Calculated properties

A surface Si atom (bonded to O and 2 C, and to O of the adsorbate; 1.2 Å below the adsorbate-free surface's top heavy atom) beside reacted HCOOH (turned into C2H5O2 (with CH3 from the slab, on Si)) on amorphous SiO2 with 2.1 OSiMe3 and 2.1 OH per nm² (coverage 0.69 per nm²) was studied in r²SCAN+rVV10 (remark: one small patch, and a learned potential made the glass; the surface is metastable, as it has a lower form; other products may be lower), where its bonded Si–O distance equals 1.65 Å, its shortest Si–C bond equals 1.84 Å, its largest bonded Si–C distance equals 1.85 Å and its surface–adsorbate Si–O bond length equals 1.64 Å.

Within rev-vdW-DF2//r²SCAN+rVV10, the reaction N-H* + WOCl4 → N-WCl4(OH)* on amorphous Si3N4 with surface densities of 4.3 NH2 and 4.3 NH per nm² (1.16 nm² cell) (remark: r2SCAN+rVV10 missed its lab check on barriers; includes a surface proton's move; its edge-sharing tetrahedra may be unusually reactive; one patch of a glass that a learned potential made; other bonds change too; the slab has a lower form) is found to have an ETS − EIS, with the adsorbed state as initial state (IS) of 1.30 eV.

SrPt3Al2 in P6/mmm was studied in PBEsol + Boltzmann transport (remark: the same calculation in r2SCAN missed its lab check; the lattice has imaginary phonons at 295 K in one or more functionals), where its ρph along the a axis at 673 K equals 61.2 uOhm cm, its electron-phonon resistivity at 673 K along [001] equals 11.7 uOhm cm and its ρph,avg at 673 K (average over directions) equals 25.4 uOhm cm.

Within harmonic transition-state theory on r²SCAN+rVV10//rev-vdW-DF2, cyclo[CCCHCHCH]* → CHCHCHCC* on Si-terminated CoSi2(111) (remark: the same calculation in rev-vdW-DF2 missed its lab check on barriers) is found to have a base-10 logarithm of the forward reaction rate constant in s⁻¹ at 200 °C of -3.4, a base-10 logarithm of the forward reaction rate constant in s⁻¹ at 300 °C of -0.5, a base-10 logarithm of the forward reaction rate constant in s⁻¹ at 400 °C of 1.6 and a log₁₀ of the backward rate constant kb (s⁻¹) at 300 °C of 3.9.

Within LAK on r²SCAN geometries, an In atom (bonded to 6 O; 3.63 Å from the defect) at an O vacancy holding one H (charge -1; as H on metal; the missing O was bonded to 1 In, 1 Ga and 2 Zn; nearest metals Ga at 1.7 Å, Zn at 1.9 Å, In at 2.4 Å, Zn at 2.5 Å and Ga at 3.5 Å) in a-InGaZnO4 cooled at a rate of 3 × 10¹² K/s (remark: such values missed their lab check, which had only other elements; a learned potential made the glass; it may ionize in a larger cell; metals trap two of the electrons, and in HSE06 such forms are almost never as stable as charge +1) is found to have a quadrupole coupling constant C_Q of ¹¹⁵In of -159 MHz.

Within PBE0-D3(BJ)//ωB97X-D3(BJ), the gas-phase DEA channel Fe(CO)(NO) + e⁻ → Fe(CO) + NO⁻ (remark: not checked against measurements; the double hybrid and the other functionals disagree; a ground state's spin is unsure) is found to have a thermochemical threshold at 0 K of 2.11 eV.

a-In-Ga-O (cation ratio In:Ga = 3:1) (defect-free, quenched sample 3) was studied in HSE06 ΔSCF on r²SCAN geometries (remark: such values missed their lab check; a learned potential made the glass), where its avg. O 1s − In 3d BE separation shift (sample minus In2O3 crystal) equals -0.09 eV and its change in the average O 1s − Ga 2p binding energy difference relative to crystalline β-Ga2O3 equals -0.36 eV.

Within r²SCAN+rVV10, an m-HfO2 (001) slab in vacuum (P21/c, 6 cation layers) (bare) (remark: not checked against measurements) is found to have an average surface M–O_2c bond length of 2.03 Å, an average Bader charge of 2-fold coordinated surface O of -1.28 e, an average surface M–O_3c bond length of 2.04 Å, an average Bader charge of 3-fold coordinated surface O of -1.27 e, an average surface M–O_4c bond length of 2.23 Å and an average Bader charge of 4-fold coordinated surface O of -1.36 e.

Within r²SCAN-D4//ωB97X-D3(BJ), gaseous NbMe (name: methylniobium) (remark: the triplet is spin-contaminated, so the true gap may differ much) is found to have a triplet energy relative to the quintet (without ZPE) of 0.53 eV.

Within r²SCAN on PBEsol geometries, Cu substituting for Mo at a ⟨100⟩ edge dislocation in Mo in Im-3m (Burgers vector ⟨100⟩, line along ⟨011⟩, glide plane (011), one defect per 8.9 Å of line) (remark: this method missed its lab check in other metals) is found to have a defect–dislocation interaction energy, with attraction counted as positive of 1.71 eV.

Within r²SCAN-D4//ωB97X-D3(BJ), the gas-phase dissociative electron attachment e⁻ + RuFCl → RuF⁻ + Cl (remark: not checked against measurements) is found to have a thermochemical threshold at 0 K of 3.05 eV.

Within LAK on r²SCAN geometries, an O atom (bonded to 2 Ga and 2 Zn; 3.61 Å from the defect) at an O vacancy (charge +2; the missing O was bonded to 2 Ga and 2 Zn; nearest metals Ga at 2.5 Å, Zn at 2.6 Å, Zn at 3.0 Å, Ga at 3.1 Å and Zn at 3.1 Å) in amorphous Ga-Zn oxide (Ga:Zn = 1:1) (remark: such values missed their lab check; a learned potential made the glass) is found to have a ¹⁷O C_Q of -3.07 MHz.